Calculated properties

Crystal; Symmetry; Case; Theory; Near-Fermi-level density of states (DOS, window half-width ≈ 0.4 eV) [states/eV per atom]
HfPt₆Cu; #123; neutral Pt antisite on the Cu site, supercell size: 32 atoms; r2SCAN meta-GGA; 0.775